formula & symmetry & system & method & distance from the Na atom to its nearest neighbour, S (charge 0) [Å] & displacement of the Na atom from the lattice site (charge 0) [Å] & distance from the Na atom to its nearest neighbour, S (charge -1) [Å] & displacement of the Na atom from the lattice site (charge -1) [Å] & distance from the Na atom to its nearest neighbour, S (charge -2) [Å] & displacement of the Na atom from the lattice site (charge -2) [Å] \\
\hline
2H-molybdenum disulphide & P63/mmc & point defect Na_Mo & DD-RSH-CAM & 2.54 & 0.03 & 2.55 & 0.01 & 2.54 & 0.03 \\